Simulation summary

r2SCAN predicts that HgBe2S2Se [#160] has an energy of formation of -0.68 eV/atom.
rev-vdW-DF2 predicts that Pb4GeCSn2 [#160] has an energy of formation of 0.61 eV/atom.
PET-OMat-S (machine-learned potential) gives ZrSnPtS6 [#8] (remark: doubtful: it includes the strain energy of another functional's geometry) an energy of formation of -0.73 eV/atom.
LDA gives α-rubidium azide (remark: doubtful: it includes the strain energy of another functional's geometry) an energy of formation of -0.38 eV/atom. In experiments on RbN3 (I4/mcm), the formation enthalpy is -0.42 kJ/mol (298 K).
RPA@r2SCAN gives In2C3 [#12] an energy of formation of 0.81 eV/atom.
WC predicts that Ca2PtAu [#123] has an energy of formation of -0.82 eV/atom.
MACE-MPA-0 (machine-learned potential) predicts that Ga2Y3N5 [#160] has an energy of formation of -0.93 eV/atom.
LDA gives Na2SrI4 [C2/m] an energy of formation of -1.72 eV/atom.
PBEsol gives ZrAuAl [#216] an energy of formation of -0.59 eV/atom.
HSE06+D3(BJ) gives InGaSe3 [Cmc21] an energy of formation of -0.67 eV/atom.
r2SCAN predicts that SnIn4S7 [#164] (remark: doubtful: it includes the strain energy of another functional's geometry) has an energy of formation of -0.68 eV/atom.
PET-OMAD-S (machine-learned potential) predicts that Zn2Hg2SSe2Te [#25] has an energy of formation of -0.38 eV/atom.
rSCAN gives Al5P3Se3 [#25] an energy of formation of -0.88 eV/atom.
PBEsol predicts that K2NbRuO6 [#225] has an energy of formation of -1.94 eV/atom.
PET-MAD-S 1.6 (machine-learned potential) predicts that NbVN2 [#25] (3 + 3 superlattice) has an energy of formation of -1.31 eV/atom.
HSE06+D3(BJ) predicts that SOCl2 (sulfurous dichloride) [#11] has an energy of formation of -0.67 eV/atom.
HSE06 gives TaNb2N3 [#194] (remark: doubtful: it includes the strain energy of another functional's geometry) an energy of formation of -1.24 eV/atom.
PBEsol gives HfZrNiSi3 [#38] an energy of formation of -0.56 eV/atom.
PBEsol predicts that TiTa5Pt2 [#115] has an energy of formation of -0.50 eV/atom.
PBEsol gives RbTl3In4Se4 [#8] an energy of formation of -0.43 eV/atom.
r2SCAN+rVV10 predicts that RuIr2Zn6Pd3 [Cmmm] (remark: doubtful: it includes the strain energy of another functional's geometry) has an energy of formation of -0.36 eV/atom.
PBEsol predicts that Ta5NbN6 [P-62m] has an energy of formation of -1.26 eV/atom.
optPBE-vdW gives Nb3CON [#44] an energy of formation of -1.28 eV/atom.
LDA predicts that TaGe [#109] has an energy of formation of -0.08 eV/atom.